Au₇Al (I4/mmm, No. 139) / r2SCAN / volume: 17.2 Å³ per atom
C₆H₉AlF₃NO (P2₁/c, No. 14) / HSE06+D3(BJ) / volume: 10.0 Å³ per atom